When BeCdSSe (P3m1, no. 156) is calculated with GGA-PBEsol, the Debye characteristic temperature from elastic data is 289.2 K.